Computed values

According to MS2, Te substituting for Bi (next to 3 Al and 1 Ga) in GaAlBi2 (space group R3m) (1 in 14) (remark: doubtful: it includes the strain energy of another functional's geometry) has a substitution energy of -0.49 eV.
At the r²SCAN level, Se substituting for As (site 1 of 2) in In8N3As5 (space group I-4m2) (1 in 10) shows a substitution energy of -0.95 eV.